Cl diffusion along the Σ9 (114)[1-10] symmetric tilt grain boundary in fcc Rh | r2SCAN (remark: this method missed its lab check; may depend on the cell's width) | migration energy of the Cl interstitial or interstitialcy along [22-1] 2.41 eV